Simulation summary

Na2InGaSe4 (sodium indium gallium selenide) [I-4, No. 82], (100)-oriented surface, 6.7 Å slab by HSE06 → CBM depth below vacuum 3.8 eV
BaPd2Au [R-3m], (10-10) surface, 4.0 Å film by r²SCAN → DOS within ~0.2 eV of EF 0.423 states/eV per atom
LiH2SeI [Pmma], neutral I vacancy, 40-atom cell by HSE06 → calculated largest energy gap near the Fermi level 1.889 eV, calculated energy gap between occupied and unoccupied states 1.424 eV, total magnetization of the cell 1 μ_B, maximum site-projected spin moment 0.064 μ_B
ScAgSn2Se4 (scandium silver tin selenide) [P2/m, No. 10], Mn incorporated on the Ag sublattice (Mn_Ag), 1 in every 4 substituted by PBEsol+DMFT → largest long-lived d-shell local moment in the paramagnetic state 4.792 μ_B, largest unscreened (instantaneous) d-shell local moment 4.815 μ_B
ytterbium tantalate [P2/c, No. 13], (010)-oriented surface, 10.7 Å slab by HSE06 (remark: 4f levels left out) → CBM depth below vacuum 3.1 eV
MnP-type palladium monosilicide [Pnma, No. 62], Ti incorporated on the Pd sublattice (Ti_Pd), 1 in every 16 substituted by r²SCAN → substitutional energy 0.5 eV
RuIrO4 [I41md] by r²SCAN+rVV10 → formation energy -1.1 eV/atom
A15 V3Ir, Ge incorporated on the Ir sublattice (Ge_Ir), 1 in every 8 substituted by HSE06 → DOS within ~0.4 eV of EF 0.510 states/eV per atom